Calculated properties

Task: estimate the r²SCAN result for face-centered cubic potassium.
Answer: energy of formation 0.00 eV per atom

Task: estimate the r2SCAN+rVV10 result for YInSe2Br2 (Pmm2).
Answer: calculated band gap 1.24 eV